First-principles data

- amorphous InGaZnO4 (cooled at 270 K/ps), O atom (bonded to 3 Ga; 2.85 Å from the defect) at an O vacancy (charge 0; the missing O was bonded to 1 In, 1 Ga and 2 Zn; nearest metals Ga at 1.7 Å, In at 1.8 Å, Zn at 2.5 Å, Zn at 2.6 Å and Ga at 3.4 Å): LAK on r2SCAN geometries (remark: such values missed their lab check; a learned potential made the glass) ¹⁷O quadrupole coupling C_Q (eQV_zz/h) 4.42 MHz
- am-Ga<sub>2</sub>O<sub>3</sub>, O atom (bonded to 3 Ga at 1.84 to 2.06 Å), pristine structure from quench run 3: LAK on r2SCAN geometries (remark: such values missed their lab check; a learned potential made the glass) ¹⁷O quadrupole coupling C_Q (eQV_zz/h) 5.42 MHz